Simulation summary

Crystal & System & Theory & Remark & Infrared intensity (per cell, field normal to the surface) [km/mol] \\
\hline
a-InGaZnO4 with 6.9 surface OH sites per nm² & band of the bend of OH bonded to Ga and In (one mode per cell) at the reacting site before the step O-HfCl3* + H2O → O-HfCl2(OH)* + HCl (earlier: HfCl4 binds at O-H and loses Cl as HCl), 1.2 nm² per periodic cell & DFT (PBEsol) & not checked against measurements; one small patch, and a learned potential made the glass; other bonds also changed, which the equation doesn't show & 7.0 \\
clean, 2×1-reconstructed (001) face of silicon & band of the rock of GeH2 bonded to Ge (mixed with the wag of H bonded to Ge and Si; rock of GeH2 bonded to two Ge; one mode per cell) at the reacting site after the step Ge2H6(g) → Ge2H5* + H* (at the two atoms of one dimer (bare Ge and bare Ge)), 2.4 nm² per periodic cell & rev-vdW-DF2 & not checked against measurements; the product may have lower forms & 0.2 \\
OH-terminated α-cristobalite SiO2(101) with 4.9 single Si-OH groups per nm² & band of the Hf-Cl stretch of Cl bonded to Hf (one mode per cell) at the reacting site after the step O-HfCl3* + H2 → O-HfHCl2* + HCl (earlier: HfCl4 binds at O-H and loses Cl as HCl), 1.6 nm² per periodic cell & r2SCAN+rVV10 & not checked against measurements; the product may have lower forms & 37 \\
(0001) face of beta-Si3N4 carrying 6.0 NH2 sites and 6.0 NH sites per nm² & band of the N-H stretch of NH bonded to Hf and N (one mode per cell) at the reacting site after the step N-HfCl3* + N2H4 → N-HfCl2(NHNH2)* + HCl (earlier: HfCl4 binds at N-H and loses Cl as HCl), 1.5 nm² per periodic cell & r2SCAN+rVV10 & not checked against measurements; the product may have lower forms & 0.0 \\
bare Ru(0001) & band of the umbrella of CH3 bonded to three Ru (2 modes per cell) at the reacting site before the step AlMe2* → AlMe* + Me* (earlier: AlMe3 monomer dissociates at its bond to Me), 1.0 nm² cell & rev-vdW-DF2 & not checked against measurements; one Me had left the Al atom beforehand, which the equation doesn't show; other bonds also changed, which the equation doesn't show & 16 \\
a-HfO2 with 6.7 surface OH sites per nm² & band of the bend of OH bonded to two Hf (the highest in wavenumber of 6 such; one mode per cell), 1.2 nm² per periodic cell & DFT (PBEsol) & not checked against measurements; one small patch, and a learned potential made the glass & 2.3 \\
Mo(110) with no preadsorbed species & band of the antisymmetric C-H stretch of CH3 bonded to Al and Mo (one mode per cell) at the reacting site after the step AlHMe2 → AlMe2* + H*, 1.1 nm² per periodic cell & DFT (PBEsol) & not checked against measurements; the product may have lower forms & 0.0 \\
Al(111) with no preadsorbed species & band of the Al-Cl stretch of Cl bonded to Al (one mode per cell) at the reacting site after the step MoCl5 → MoCl4* + Cl*, 1.1 nm² per periodic cell & rev-vdW-DF2 & not checked against measurements; the product may have lower forms & 12 \\
H-terminated Ge(100)-(2×1) (one H per dimer atom) & band of the umbrella of CH3 bonded to N (one mode per cell) at the reacting site after the step Ge-H* + Hf(NEtMe)4 → Ge-NEtMe* + HfH(NEtMe)3, 1.3 nm² per periodic cell & DFT (PBEsol) & not checked against measurements; the product may have lower forms & 0.4 \\